Simulation summary

When trigonal As₂CaCd₂ (P-3m1) is calculated with HSE06 with spin–orbit coupling, the intrinsic conductivity normalised by the relaxation time τ at 600 K is 0.00054 ×10¹⁸ per Ω m s and the intrinsic conductivity normalised by the relaxation time τ at 900 K is 0.018 ×10¹⁸ per Ω m s.

When DyNiBi (F-43m) is calculated with HSE06 hybrid DFT, the intrinsic conductivity normalised by the relaxation time τ at 300 K is 0.013 ×10¹⁸ per Ω m s, the intrinsic conductivity normalised by the relaxation time τ at 600 K is 0.68 ×10¹⁸ per Ω m s and the intrinsic conductivity normalised by the relaxation time τ at 900 K is 3.1 ×10¹⁸ per Ω m s.

We ran r²SCAN with spin–orbit coupling on GaAlTe3 (Cc) (remark: The undoped crystal's own electrons and holes change the coefficient by 10 μV/K or more up to 10¹⁸ per cm³ at 900 K, and the second set's often at heavier doping and lower temperature too. Those values hang on the gap, and on giving electrons and holes the same relaxation time. r2SCAN usually makes a gap too narrow. HSE06 gives these bands a gap of 1.23 eV) and found that its intrinsic conductivity normalised by the relaxation time τ at 600 K is 0.0011 ×10¹⁸ per Ω m s and its intrinsic conductivity normalised by the relaxation time τ at 900 K is 0.033 ×10¹⁸ per Ω m s.

We ran r²SCAN with spin–orbit coupling on monoclinic S₃Ti (P2₁/m) (remark: The undoped crystal's own electrons and holes change the coefficient by 10 μV/K or more up to 10¹⁹ per cm³ at 600 K and up to 10¹⁹ at 900 K, and the second set's often at heavier doping and lower temperature too. Those values hang on the gap, and on giving electrons and holes the same relaxation time. r2SCAN usually makes a gap too narrow. HSE06 gives these bands a gap of 1.08 eV) and found that its undoped electrical conductivity over relaxation time along the best-conducting direction at 300 K is 0.00029 ×10¹⁸ per Ω m s, its undoped electrical conductivity over relaxation time along the best-conducting direction at 600 K is 0.094 ×10¹⁸ per Ω m s, its undoped electrical conductivity over relaxation time along the best-conducting direction at 900 K is 0.89 ×10¹⁸ per Ω m s, its σ/τ (no doping, second principal direction, T = 300 K) is 0.00028 ×10¹⁸ per Ω m s, its σ/τ (no doping, second principal direction, T = 600 K) is 0.077 ×10¹⁸ per Ω m s and its σ/τ (no doping, second principal direction, T = 900 K) is 0.56 ×10¹⁸ per Ω m s.

We ran r²SCAN with spin–orbit coupling on tetragonal AgHg₂InS₄ (I-42m) (remark: The undoped crystal's own electrons and holes change the coefficient by 10 μV/K or more up to 10¹⁹ per cm³ at 600 K and up to 10²⁰ at 900 K, and the second set's often at heavier doping and lower temperature too. Those values, of which some even have their sign reversed, hang on the gap, and on giving electrons and holes the same relaxation time. r2SCAN usually makes a gap too narrow. HSE06 gives these bands a gap of 0.90 eV) and found that its intrinsic conductivity normalised by the relaxation time τ at 300 K is 0.011 ×10¹⁸ per Ω m s, its intrinsic conductivity normalised by the relaxation time τ at 600 K is 0.32 ×10¹⁸ per Ω m s and its intrinsic conductivity normalised by the relaxation time τ at 900 K is 1.2 ×10¹⁸ per Ω m s.

When trigonal HgTe (P3₂21) is calculated with r²SCAN with spin–orbit coupling (remark: The undoped crystal's own electrons and holes change the coefficient by 10 μV/K or more up to 10¹⁸ per cm³ at 600 K and up to 10¹⁹ at 900 K, and the second set's often at heavier doping and lower temperature too. Those values, of which some even have their sign reversed, hang on the gap, and on giving electrons and holes the same relaxation time. r2SCAN usually makes a gap too narrow. HSE06 gives these bands a gap of 0.89 eV), the intrinsic conductivity normalised by the relaxation time τ at 600 K is 0.014 ×10¹⁸ per Ω m s and the intrinsic conductivity normalised by the relaxation time τ at 900 K is 0.22 ×10¹⁸ per Ω m s.

We ran r²SCAN with spin–orbit coupling on monoclinic Ba₃Ga₂Sb₄ (C2/m) (remark: The undoped crystal's own electrons and holes change the coefficient by 10 μV/K or more up to 10²⁰ per cm³ at 300 K, up to 10²¹ at 600 K and up to 10²¹ at 900 K, and the second set's often at heavier doping and lower temperature too. Those values, of which some even have their sign reversed, hang on the overlap, and on giving electrons and holes the same relaxation time. r2SCAN can close a real gap. HSE06 gives these bands no gap) and found that its undoped electrical conductivity over relaxation time along the best-conducting direction at 300 K is 42 ×10¹⁸ per Ω m s, its undoped electrical conductivity over relaxation time along the best-conducting direction at 600 K is 49 ×10¹⁸ per Ω m s, its undoped electrical conductivity over relaxation time along the best-conducting direction at 900 K is 57 ×10¹⁸ per Ω m s, its σ/τ (no doping, second principal direction, T = 300 K) is 23 ×10¹⁸ per Ω m s, its σ/τ (no doping, second principal direction, T = 600 K) is 24 ×10¹⁸ per Ω m s and its σ/τ (no doping, second principal direction, T = 900 K) is 26 ×10¹⁸ per Ω m s.

We ran r²SCAN with spin–orbit coupling on TlTmS2 (R-3m) and found that its undoped electrical conductivity over relaxation time along the a axis at 900 K is 0.00067 ×10¹⁸ per Ω m s and its c-axis electrical conductivity per relaxation time σ/τ of the undoped material at 900 K is 0.0015 ×10¹⁸ per Ω m s.